Computed values

* AlCu [P4/mmm]: PBE+D3(BJ) near-Fermi-level density of states (DOS, window half-width ≈ 0.4 eV) 0.299 states/eV per atom, unscreened plasma energy averaged over polarisation directions 7.976 eV, free-carrier plasma energy in the ab plane 7.405 eV, bare c-axis plasma frequency ωp,c 9.011 eV, orientation-averaged ρλ product 8.316 10⁻¹⁶ Ω m², resistivity–mean free path product in the basal plane 9.564 10⁻¹⁶ Ω m²
* CoPd2Ni [P4/mmm, #123]: LDA near-Fermi-level density of states (DOS, window half-width ≈ 0.4 eV) 1.510 states/eV per atom, spin polarisation near the Fermi level -67.07 %, largest on-site spin moment 1.920 μB
* MoCrAl [I4mm, #107], neutral C at an interstitial site (C_i), calculated in a cell of 27 atoms: PBE (remark: doubtful) near-Fermi-level density of states (DOS, window half-width ≈ 0.4 eV) 0.688 states/eV per atom
* GeSb2Te4 [R-3m, #166], Au replacing Ge (Au_Ge), 1 of 4 replaced: PBEsol near-Fermi-level density of states (DOS, window half-width ≈ 0.4 eV) 0.475 states/eV per atom